Calculated properties

amorphous oxide of Ga and Zn in the atomic ratio 1:5, O atom (bonded to 4 Zn at 1.90 to 1.97 Å), no defects, quench #5 | r2SCAN (remark: such values missed their lab check; a learned potential made the glass) | ¹⁷O C_Q: -1.59 MHz | ηQ: 0.84
chlorinated monoclinic HfO₂(1̄11) with 2.3 terminal and 6.9 bridging Cl per nm², recoil ejection of HfCl from the surface, HfCl given 22.82 eV along the outward surface normal as one unit, bound to the surface by 5 Hf-O and 1 Hf-Cl bonds, Hf 2.30 Å beneath the top atom, 1.31 nm² cell, T = 0 K, one MD run | r2SCAN molecular dynamics | off-normal angle of the HfClO₂ trajectory as it gets clear of the surface: 27 deg | parallel kinetic energy E∥ of HfClO₂ on clearing the surface: 0.34 eV | kinetic energy of the HfClO₂ group about its centre of mass as it comes free: 0.55 eV | substrate kinetic energy as HfClO₂ escapes from the surface: 4.89 eV | Δr_max of the slab atoms as the ejected HfClO₂ comes clear: 1.28 Å
O vacancy with added 2 H near the interface of amorphous Al2O3 on ZnO(11-20), 0.5 angstroms inside the Al₂O₃ (amorphous) from interface 1 | HSE06 (remark: one site in one model; the passivant doesn't stay bonded at the defect) | total spin magnetization in charge state +4: 0.00 μ_B
H₂SO₄-induced splitting of In(OH)₂(H₂O)-AsH₂ (InAs model cluster) at its In–As bond under aqueous conditions, with 3 extra waters treated explicitly, 1 mol L⁻¹ preassembled etchant, metal first coordinates the incoming group | PBE0-D3(BJ)/SMD//B3LYP-D4 (remark: this method missed its lab check; the metal has fewer neighbors than in many solids, so may react far more easily than its film; the metal may hold too few waters; ωB97M-V's barriers on metals are below measured ones) | base-10 logarithm of the per-bond Eyring rate in s⁻¹ at 25 °C and a pre-associated etchant concentration of 1 mol L⁻¹: -2.7
magnesium and silicon co-doped Al₀.₇₅Sc₀.₂₅N, hexagonal BN-like polymorph with planarity enforced, 2.08% and 2.08% of cation sites respectively, zero stress, one Al₃₄Sc₁₂SiMgN₄₈ special quasirandom structure (SQS) | r2SCAN+rVV10 | cell volume divided by the number of cation sites: 21.20 Å³ | ratio of lattice constants c/a: 1.249
clean α-Al₂O₃(0001) slab, Cl atom (bonded to Al, and to Al of the surface; one of 2 alike) of intact adsorbed AlMeCl2, coverage = 0.73/nm2 | HSE06 ΔSCF on r2SCAN+rVV10 geometries (remark: not checked against measurements) | core-level Cl 2p3/2 binding-energy shift (relative to Cl bonded to Al in gaseous AlMeCl2): -0.99 eV
amorphous In-Ga-Zn oxide (In:Ga:Zn = 1:1:4), O atom (bonded to 1 In, 1 Ga and 2 Zn; 2.95 Å from the defect) at an O vacancy holding one H (charge +1; as H on metal; the missing O was bonded to 1 In, 1 Ga and 2 Zn; nearest metals Ga at 1.8 Å, Zn at 2.0 Å, In at 2.5 Å, Zn at 2.6 Å and Ga at 3.2 Å) | r2SCAN (remark: not checked against measurements; a learned potential made the glass; without the cell's charged background, about 0.2 eV higher per unit of positive charge; with the core hole its sign may differ) | initial-state chemical shift of the O 1s binding energy from its mean in the defect-free film: 0.43 eV | O 1s binding energy shift in the initial-state approximation, relative to the same atom without the defect: 0.13 eV
pristine iridium (111) substrate, C atom (bonded to H, 2 C and Ru; C-C 1.42 to 1.44 Å, C-Ru 2.24 Å; one of 5 alike) of intact adsorbed RuCp2, coverage = 0.98/nm2 | r2SCAN+rVV10 (remark: partly dissociated, with a bond stretched by over 18%; at best metastable, as a reacted form is lower) | bond length d(C-H): 1.08 Å | vertical distance above the highest heavy atom of the adsorbate-free surface: 4.3 Å
HCOOH(ads) → HCOO(ads) + H(ads) on Rh(111) at a F precoverage of 9.9 nm⁻², surface cell area 1.01 nm² | optB88-vdW//rev-vdW-DF2 (remark: not checked against measurements) | reaction energy at infinite separation of the adsorbed species: 0.54 eV
amorphous oxide of In and Zn in the atomic ratio 5:1, O atom (bonded to 4 In at 2.10 to 2.18 Å), no defects, quench #5 | r2SCAN (remark: such values missed their lab check; a learned potential made the glass) | ¹⁷O C_Q: -2.20 MHz | ηQ: 0.79
MgAl2O4 spinel in Fd-3m, Ru on Mg's site | DD-RSH-CAM | shortest Ru–O bond length, q = +1: 2.00 Å | Δr(Ru) from the lattice site, q = +1: 0.00 Å | shortest Ru–O bond length, q = 0: 2.07 Å | Δr(Ru) from the lattice site, q = 0: 0.00 Å | shortest Ru–O bond length, q = -1: 2.13 Å | Δr(Ru) from the lattice site, q = -1: 0.00 Å
non-crystalline In–Ga–Zn oxide with [In]:[Ga]:[Zn] = 4:1:1, In atom (bonded to 5 O at 2.05 to 2.24 Å), no defects, quench #7 | HSE06 on r2SCAN geometries (remark: such values missed their lab check, which had only other elements; a learned potential made the glass) | nuclear quadrupole interaction constant C_Q(¹¹⁵In): 119 MHz
4H-CSi, Ta dopant on a C site, 4H, C(k) site, charge state +2, 1 unpaired electron, off-center Ta, free-carrier scattering neglected, defect concentration 1×10²⁰ cm⁻³, directionally averaged | PBEsol (partly with r2SCAN force constants) + T-matrix and Boltzmann transport (remark: the same calculation in r2SCAN missed its lab check on dopants that give free carriers; the defect's scattering is probably a little low; leaves out scattering by the defect's spin or reorientation; from a small supercell, whose images affect the defect strongly) | κL (300 K, defect IFC perturbation only): 160 W m⁻¹ K⁻¹
monoclinic O₂Zr, complex of a Ga dopant on a Zr site and a Hf dopant on a Zr site, charge -1, atom: Ga with 6 O at 1.92 to 2.24 Å, part of the defect | HSE06 ΔSCF on r2SCAN geometries (remark: such values missed their lab check, which had only other elements) | Ga 2p core-level shift with respect to Ga_Zr in the -1 charge state: 0.01 eV
h-BN, complex of a Mg dopant on a B site and a vacant N site, at the measured lattice, charge +1, spin 1/2, about Cs symmetry, nucleus: N with 3 B at 1.44 Å, 2.44 Å from the atom with the most spin, mean of 2 alike | PBEsol on HSE06 geometries | isotropic hyperfine parameter A_iso of ¹⁴N: 4.39 MHz | ¹⁴N anisotropic hyperfine constant b (A∥ = a + 2b): 1.84 MHz | e²Qq/h (¹⁴N): 0.34 MHz | Voronoi atomic spin population ρ: 0.031 electrons
non-crystalline In–Ga–Zn oxide with [In]:[Ga]:[Zn] = 1:4:1, O atom (bonded to 2 In and 1 Zn at 1.89 to 2.12 Å), no defects, quench #5 | HSE06 on r2SCAN geometries (remark: such values missed their lab check; a learned potential made the glass) | ¹⁷O C_Q: 5.07 MHz
amorphous CaMgSi2O6, reaction Si-O + HF → Si-F + H-O of one molecule with one Si-O bond, at one 1.6 Å bond picked for a low transition state, with the attacked Si bonded to 4 O, and the leaving O to 1 Si and 2 Ca at angles of 94° and 134° to the bond, at the transition state | r2SCAN+rVV10 (remark: a learned potential made the glass; other bonds change too; the attacked bond doesn't fully break) | q_Bader(attacked Si): 3.22 e | Bader charge on the leaving O atom: -1.51 e | QTAIM charge of the molecule's F atom: -0.85 e | transferred-H Bader charge: 0.67 e
gaseous PbOF, name: fluorooxolead | binary-encounter-Bethe (BEB) theory on G0W0 levels//ωB97X-D3(BJ) (remark: this method missed its lab check; too low, as an outer core shell is left out) | total electron-impact ionization cross section at the peak: 6.62 Å²
cyclo[C(CH2)CHCHCHCH] adsorbed on Hf/N-terminated HfN(100) | optB88-vdW//rev-vdW-DF2 (remark: the same calculation in rev-vdW-DF2 missed its lab check) | adsorption energy E_ads (negative = bound): -3.44 eV | energy of formation from CH₄(g) and H₂(g): 4.33 eV
ZrC in Fm-3m, Bi migration by the vacancy mechanism, on C's site, paired with a vacancy of C, rich limits set by the pure elements or spontaneous vacancies, ignoring other compounds | PBEsol on r2SCAN geometries (remark: the same calculation in r2SCAN missed its lab check; diffusion in real samples may be far faster) | Q with thermal equilibrium vacancies (Zr-rich limit): 3.34 eV | Q with thermal equilibrium vacancies (C-rich limit): 4.30 eV
H-terminated Si(111) (one H per surface Si atom), etch step (*Si)3Si(OCH3) + H2O(g) → (*Si)2Si(OCH3)(OH) + *SiH (H2O breaking the Si-Si back bond), 1.15 nm² surface cell | r2SCAN+rVV10 | product Si-O bond length (new bond): 1.67 Å | product Si-H bond length (new bond): 1.50 Å
clean aluminum (111) surface, reaction Ti(NMe2)3* → Ti(NMe2)2* + NMe2* (further dissociation; following Ti(NMe2)4 → Ti(NMe2)3* + NMe2*; the grafted Ti is bonded to three Al of the surface), 1.10 nm² surface cell | transition-state theory on RPBE//r2SCAN+rVV10 (remark: not checked against measurements; a structure isn't fully relaxed) | log10 of the rate constant in s⁻¹ at 100 °C: 3.1 | log10 of the rate constant in s⁻¹ at 200 °C: 5.1 | log10 of the rate constant in s⁻¹ at 300 °C: 6.4 | log10 of the rate constant in s⁻¹ at 400 °C: 7.3
the reaction SiHCl3* → SiHCl2* + Cl* on Ni/Si-terminated NiSi(111) precovered with 8.6 CO per nm², 1.16 nm² cell | optB88-vdW//rev-vdW-DF2 (remark: the same calculation in rev-vdW-DF2 missed its lab check on clean surfaces' barriers; the barrier may be too high, as the path starts above the reactants' lowest state; the surface itself rearranges; the layer rearranges into a higher form than its reference, and a lower one may exist; further bonds break past the saddle) | apparent activation energy relative to the gas-phase reactant: 1.93 eV | transition-state energy relative to that on the clean surface, both referenced to the gas phase: 1.68 eV
interstitial hydrogen near the Si(001)/SiO₂ interface (model 3), site in a-SiO₂ at 1.3 Å from interface no. 1, coordinated by 1 Si in the +1 state and by 1 Si in the -1 state | HISS (remark: one site in one model; its rebonding leaves an atom further out short of a bond; the H stays a proton, with its electrons on the stack's own atoms; the same calculation in HSE06 missed its lab check) | effective U for charge state 0: -0.29 eV
SiH3SiH2SiH2 adsorbed on Si-terminated TaSi2(10-12) precovered with 9.2 Cl per nm², 1.53 nm² cell | rev-vdW-DF2 (remark: the surface itself rearranges; the layer rearranges into a higher form than its reference, and a lower one may exist; the layer has a lower arrangement that the search missed; may include a further rebuilding of the surface; the layer is metastable) | net charge of the adsorbed species by Bader analysis: -0.03 e | work function change upon adsorption, ΔΦ: -0.29 eV | largest harmonic frequency of the adsorbed species: 2193 cm-1
Zr-O cleavage by aqueous acetic acid in a Zr(OH)₃-OZr(OH)₃ cluster representing ZrO₂, microsolvated by 3 extra waters, 1 mol/L etchant, metal binds the entering ligand first | r2SCAN-D4/SMD//B3LYP-D4 (remark: this method missed its lab check; includes the metal's uptake of water; the metal may hold too few waters; forms with a further bridge, which can be much lower, were left out) | Gibbs energy change ΔG for forming the prereaction complex from the separated reactants at 25 °C: -68.3 kJ mol⁻¹ | ΔG at 25 °C from the separated reactants to the first transition state (Zr–O bond formation with hydrogen transfer): -53.9 kJ mol⁻¹ | Gibbs free energy of the first intermediate (bond intact, new non-water ligand on the metal) relative to the separated reactants at 25 °C: -110.4 kJ mol⁻¹ | Gibbs energy of the 2nd intermediate with respect to the infinitely separated reactants at 25 °C (bond retained, new group other than water coordinated to the metal): -79.7 kJ mol⁻¹ | Gibbs free energy change from the isolated reactants to transition state 3 (zirconium–oxygen bond scission) at 25 °C: -67.2 kJ mol⁻¹ | ΔG of the product complex vs. separated reactants (25 °C): -73.6 kJ mol⁻¹
the reaction MoO2Cl2* → MoO2Cl* + Cl* on Si-terminated Mo3Si(110) precovered with 8.9 Si per nm², 1.35 nm² cell | harmonic transition-state theory on r2SCAN+rVV10//rev-vdW-DF2 (remark: the same calculation in rev-vdW-DF2 missed its lab check on clean surfaces' barriers; an adsorbed state may be short-lived; no saddle, as the path falls straight to the products; may be too fast, as any rise to the separated fragments isn't counted) | log10 of the forward rate constant in s⁻¹ at 200 °C: 10.7 | log10 of the forward rate constant in s⁻¹ at 300 °C: 11.0 | log10 of the forward rate constant in s⁻¹ at 400 °C: 11.1
non-crystalline In–Ga–Zn oxide with [In]:[Ga]:[Zn] = 2:1:3, O atom (neighbours In at 2.08 Å (which has 5 O), In at 2.09 Å (4 O), In at 2.18 Å (6 O); 2.61 Å from the defect) at an O vacancy (charge 0; the missing O was bonded to 3 In and 1 Zn; nearest metals In at 1.7 Å, Zn at 1.9 Å, In at 2.5 Å, In at 2.6 Å and In at 3.2 Å) | LAK on r2SCAN geometries (remark: such values missed their lab check; a learned potential made the glass; includes a lasting rearrangement of the glass) | ¹⁷O C_Q: 3.39 MHz | ηQ: 0.62
bixbyite In₂O₃, Ir dopant on an In site, charge +2, spin 1, on the In site with 6 O at a mean 2.18 Å, about Ci symmetry, nucleus: Ir with 6 O at 1.90 to 2.02 Å, part of the defect and with the most spin | HSE06 (remark: transition-metal guests' couplings missed their lab check; the orbital term is left out, and may be large; the isotropic part lacks core polarization; in a test radical the isotropic part was over 25% off the all-electron value) | anisotropic ¹⁹³Ir hyperfine constant b (A∥ = a + 2b): 10.5 MHz
non-crystalline In–Ga–Zn oxide with [In]:[Ga]:[Zn] = 5:1:6, Zn atom (bonded to 4 O; 3.24 Å from the defect) at an O vacancy (charge +2; the missing O was bonded to 2 In and 1 Ga; nearest metals Ga at 1.8 Å, In at 2.4 Å, In at 2.6 Å, Zn at 3.2 Å and In at 3.5 Å) | r2SCAN (remark: not checked against measurements; a learned potential made the glass; without the cell's charged background, about 0.2 eV higher per unit of positive charge; with the core hole its sign may differ) | initial-state chemical shift of the Zn 1s binding energy from its mean in the defect-free film: 0.11 eV | Zn 1s binding energy shift in the initial-state approximation, relative to the same atom without the defect: 0.06 eV
β-Ga₂O₃, complex of a S dopant on an O site and a Zn dopant on a Ga site, charge 0, spin 1/2, on the Ga site with 4 O at a mean 1.84 Å and the O site with 3 Ga at a mean 1.91 Å, about Cs symmetry, nucleus: Ga with 4 O at 1.83 to 1.88 Å, 3.21 Å from the atom with the most spin, mean of 2 alike | HSE06 (remark: this charge is never the stable one; the isotropic part lacks core polarization) | ⁶⁹Ga principal hyperfine coupling constant (smallest in magnitude): -12.6 MHz | ⁶⁹Ga A-tensor eigenvalue of intermediate magnitude: -13.4 MHz | gallium-69 hyperfine parameter along the principal axis of strongest coupling: -13.6 MHz
gaseous MoS2, name: molybdenum disulfide | G0W0@ωB97X-D3(BJ)//ωB97X-D3(BJ) (remark: not checked against measurements) | electron binding energy of occupied level 7, numbered downward from the highest with degenerate levels taken together: 10.7 eV | electron binding energy of occupied level 8, numbered downward from the highest with degenerate levels taken together: 11.0 eV | electron binding energy of occupied level 9, numbered downward from the highest with degenerate levels taken together: 11.3 eV | electron binding energy of occupied level 10, numbered downward from the highest with degenerate levels taken together: 11.6 eV | electron binding energy of occupied level 11, numbered downward from the highest with degenerate levels taken together: 11.7 eV | electron binding energy of occupied level 12, numbered downward from the highest with degenerate levels taken together: 11.9 eV